Calculated properties

Task: estimate the DFT (PBEsol) result for Sr2HfZrO6 in R3m.
Answer: hole effective mass mh* harmonically averaged over directions 1.302 m0

Task: estimate the r²SCAN+D4 result for an atomically thin sheet of Sb3GaSe4Te2 in Cm, monoclinic (1-layer slab) (remark: doubtful: it includes the strain energy of another functional's geometry).
Answer: heat of formation -0.2 eV/atom

Q: What does DFT (PBE) give for TaZrCN (11-20) in P3m1, trigonal (7.9 Å slab)?
A: The avg. NN distance rNN is 2.143 Å, the height difference between the highest and lowest nuclei in the film is 6.424 Å and the shortest interatomic distance d_min is 2.051 Å.

Task: estimate the DFT (PBE) result for the (001) surface of HfZrN2 in Pmmn (11.0 Å film).
Answer: surface energy 2.0 J/m²

Q: What does LDA (VWN) give for MoW (001) in Imma, orthorhombic (4.4 Å slab) (remark: doubtful: it includes the strain energy of another functional's geometry)?
A: The surface energy is 3.3 J/m².

Q: What does DFT-LDA give for AgCuMg in Imma, orthorhombic?
A: The mean nearest-neighbour (NN) distance of silver for a coordination number of 6 is 2.599 Å.

Q: What does MACE-MPA-0+D3(BJ) (machine-learned potential) give for TaNb3N4O4 in Cm?
A: The cell volume per atom is 14 Å³ per atom.

Task: estimate the r²SCAN+rVV10 result for an atomically thin sheet of orthorhombic PdS2 (1-layer slab).
Answer: avg. NN distance rNN 2.165 Å, thickness d from the bottommost to the topmost atom 1.295 Å, a-axis lattice constant 5.404 Å and b lattice parameter 5.521 Å

Task: estimate the LAK result for RbCsClI (11-20) in R3m, rhombohedral (5.1 Å slab).
Answer: ionization potential 5.6 eV

Q: What does DFT (PBEsol) give for the neutral point defect V_C (site 3 of 3) in GeSi5C5Sn in Cm, monoclinic (36-atom supercell, elemental reference states)?
A: The E_f is 0.2 eV.

Task: estimate the DFT (PBEsol) result for a neutral In vacancy (11-fold site) in Ni2In3 in P-3m1 (30-atom cell, Ni-rich) (remark: doubtful).
Answer: E_f 1.3 eV

Q: What does PBE+D3 give for BiSb3Se6 in R3m (remark: doubtful: it includes the strain energy of another functional's geometry)?
A: The heat of formation is -0.3 eV/atom.